crystal, space group, system, method, remark, result, observed
monoclinic cobalt monogermanide(100) slab, -, 5.8 Å thick film, BLYP, -, density of states within about 0.2 eV of the Fermi level 0.885 states/eV per atom, -
cubic boron nitride(110) slab, -, 19.1 Å thick film, RPBE, -, electron affinity 4.01 eV, "BN (cubic, F-43m): electron affinity -0.3 eV"
CSi7, P-1, "nitrogen atom occupying a carbon lattice site (NC), site fraction 1/4", WC, doubtful: it includes the strain energy of another functional's geometry, substitution energy -1.21 eV, -
Mo2SeSTe2, -, sheet, HSE06, doubtful, ionization energy 4.99 eV, -